compound & case & theory & theoretical smallest valence-to-conduction band gap at the same k-point [eV] \\
\hline
Sn1 Te1 & two-dimensional crystal & r2SCAN & 0.864 \\